DFT results

* Co in Fm-3m, No. 225, C at an interstitial site, ferromagnetic phase, C at its ground-state site, 6 Co in its first shell: RPBE shortest C-Co distance 1.88 Å, distance of C from the nearest ideal Co site 1.78 Å